Calculated properties

- baddeleyite-type HfO2, H in an interstitial position paired with an Y atom occupying a Hf lattice site, spin-1/2 center with charge +1 and roughly C1 symmetry: DD-PBE0 on HSE06 geometries total hydrogen spin population 0.00 electrons, total hafnium spin population -0.04 electrons, total oxygen spin population 1.04 electrons, total yttrium spin population 0.00 electrons
- ZrHfO4 (space group #7), H in an interstitial position paired with a La atom occupying a Hf lattice site, polar orthorhombic phase, alternating Hf/Zr (001) layers, charge state -1, S = 1/2, approximately C1 symmetry: DD-PBE0 on HSE06 geometries (remark: this charge is never the stable one) total hydrogen spin population 0.24 electrons, total hafnium spin population 0.06 electrons, total lanthanum spin population 0.04 electrons, total oxygen spin population 0.27 electrons, total zirconium spin population 0.39 electrons